Task: estimate the GGA-PBEsol result for LaBiAl₂O₆ (R3) (+1% biaxial strain in the (0001) plane) (remark: without LO-TO splitting).
Answer: top zone-centre optical mode 716 1/cm

Task: estimate the MACE-MPA-0 (machine-learned potential) result for LaCu4In (F-43m) (remark: without LO-TO splitting).
Answer: top zone-centre optical mode 202 1/cm

Task: estimate the GGA-PBEsol result for Ge₄SSeTe₂ (R3m) (at 4.5 GPa) (remark: without LO-TO splitting).
Answer: top zone-centre optical mode 233 1/cm

Task: estimate the r²SCAN+rVV10 result for RuMnTe4 (P2/m) (remark: without LO-TO splitting).
Answer: top zone-centre optical mode 232 1/cm

Task: estimate the PET-OMAD-S (machine-learned potential) result for Cu2SnTe3 (Imm2) (+3% biaxial strain in the (010) plane) (remark: without LO-TO splitting).
Answer: top zone-centre optical mode 171 1/cm

Q: What does GGA-PBEsol give for TaAl2 (P6222) (at 10 GPa) (remark: without LO-TO splitting)?
A: The top zone-centre optical mode is 382 1/cm.

Q: What does PET-OMAD-S (machine-learned potential) give for Sr₃Ag₂Mg₂P₄ (P-3m1) (+1% biaxial strain in the (10-10) plane) (remark: without LO-TO splitting)?
A: The top zone-centre optical mode is 318 1/cm.

Task: estimate the GGA-PBEsol result for tristrontium aluminate (I4/mmm) (remark: without LO-TO splitting).
Answer: top zone-centre optical mode 720 1/cm

Q: What does r²SCAN give for digallium pentatelluride (I4/m) (+1.2% biaxial strain in the (001) plane) (remark: without LO-TO splitting)?
A: The top zone-centre optical mode is 234 1/cm.

Q: What does rVV10 give for bismuthinite (bismuth sulphide) (-1.6% uniaxial strain along [001]) (remark: without LO-TO splitting)?
A: The top zone-centre optical mode is 279 1/cm.

Task: estimate the optB88-vdW result for Pb2TaO4 (I4/mmm) (at 2 GPa) (remark: without LO-TO splitting).
Answer: top zone-centre optical mode 583 1/cm

Task: estimate the GGA-PBEsol result for MnAgF₆ (R-3) (on the lattice of ReAgF6) (remark: without LO-TO splitting).
Answer: top zone-centre optical mode 565 1/cm

Task: estimate the HSE06 result for Ca₂Co₃Cu (R-3m) (remark: without LO-TO splitting).
Answer: top zone-centre optical mode 245 1/cm

Task: estimate the MACE-MPA-0 (machine-learned potential) result for Ge₆SiC (R3m) (remark: without LO-TO splitting).
Answer: top zone-centre optical mode 537 1/cm

Task: estimate the r²SCAN+D3(BJ) result for Bi₃AsSe₆ (R3m) (-1% biaxial strain in the (0001) plane) (remark: without LO-TO splitting).
Answer: top zone-centre optical mode 214 1/cm

Q: What does MACE-MPA-0 (machine-learned potential) give for Lu2PdAg (P4/mmm) (+0.5% uniaxial strain along [110]) (remark: without LO-TO splitting)?
A: The top zone-centre optical mode is 92 1/cm.

Q: What does GGA-PBEsol give for Cu₂InGaO₄ (P2/m) (remark: without LO-TO splitting)?
A: The top zone-centre optical mode is 678 1/cm.

Task: estimate the PET-OMat-S+D3(BJ) (machine-learned potential) result for LuSb₂O₄Cl (P4/mmm) (remark: without LO-TO splitting).
Answer: top zone-centre optical mode 557 1/cm

Task: estimate the vdW-DF2 result for BaZnCd3 (I4mm) (remark: without LO-TO splitting).
Answer: top zone-centre optical mode 133 1/cm

Task: estimate the GGA-PBEsol result for Ga4S4TeSe (Imm2) (on the lattice of Al4S4TeSe) (remark: without LO-TO splitting).
Answer: top zone-centre optical mode 385 1/cm

Task: estimate the GGA-PBEsol result for Si₇C (I-42m) (remark: without LO-TO splitting).
Answer: top zone-centre optical mode 696 1/cm

Task: estimate the HSE06 result for ZnSeF (C2) (+1.6% biaxial strain in the (001) plane) (remark: without LO-TO splitting).
Answer: top zone-centre optical mode 498 1/cm

Task: estimate the PET-OMat-S (machine-learned potential) result for Lu₃GaAlN₅ (I4mm) (on the lattice of Sc3GaAlN5) (remark: without LO-TO splitting).
Answer: top zone-centre optical mode 837 1/cm

Task: estimate the HSE06 result for TiRhPtAl (I-4m2) (remark: without LO-TO splitting).
Answer: top zone-centre optical mode 342 1/cm